First-principles data

Calculations on cubic Pb$_2$MgTeO$_6$ (+1.5% biaxial strain parallel to (001), zero out-of-plane strain) with DFT (r2SCAN) yield a calculated E$_g$^dir of 3.218 eV.

With DFT (LDA), we obtain for the vanadium tin sulfide VSnS$_4$ (space group Cmmm) (at a pressure of 2 GPa) an electronic density of states near the Fermi level (within about 0.2 eV) of 0.470 states/eV per atom, a spin polarization near E$_F$ of 51.41 % and a maximum local spin moment of 0.857 μ_B.

Calculations on Cd$_5$S$_4$Te (space group I-4m2) with DFT-PBEsol yield a calculated E$_g$ of 0.44 eV. In the lab, CdS0.8Te0.2 (alloy, wurtzite, P63mc) shows an optical gap of 2.0 eV (film, direct allowed transition, optical transmission).

With MACE-MPA-0 (machine-learned potential), we obtain for Rb4PtNiH4 (space group P4/mmm) a formation energy from the elements of -0.15 eV/atom.